Calculations on triclinic Ba₂Fe(HP₂O₇)(P₂O₇) in P1, triclinic with r2SCAN+U yield a T_CW of -3.3 K.
With r²SCAN, we obtain for Sc6CO2N2 in C2/m a d_NN(Sc–N) of 2.18 Å, a d_NN(Sc–C) of 2.19 Å and a d_NN(Sc–O) of 2.27 Å.
Calculations on Ba4TiAs4 in P42/nmc with r2SCAN+rVV10 yield an electron effective mass of 0.70 m_e.
With r2SCAN+rVV10, we obtain for GeVSe3 in P-1 a maximum spin moment within an atomic sphere of 1.81 Bohr magnetons.
With r2SCAN+rVV10, we obtain for Sr2MnHfSe5 in Cmc21 a splitting between the top valence band and the next same-spin band of 0.03 eV.
With HSE06, we obtain for monoclinic C₈H₈Br₂N₂O₃ in Cc, monoclinic a theoretical minimum direct band gap of 3.89 eV and a theoretical band gap with SOC of 3.84 eV.
Calculations on orthorhombic SrLaCuTeSe₂ in Cmcm, orthorhombic with r2SCAN+rVV10 yield an average volume of strontium atoms by Bader partitioning of 20.4 Å^3, an average volume of lanthanum atoms by Bader partitioning of 22.0 Å^3, an average volume of copper atoms by Bader partitioning of 15.6 Å^3, an average volume of tellurium atoms by Bader partitioning of 41.2 Å^3 and an average volume of selenium atoms by Bader partitioning of 36.6 Å^3.
Calculations on trigonal Tl₂ReF₆ in P3̄m1, trigonal with r2SCAN shifted to the HSE06 gap yield an ordinary index n_o at 589 nm (E ⊥ c) of 1.80 and a refractive index n in the crystallographic c direction at λ = 589 nm of 1.77.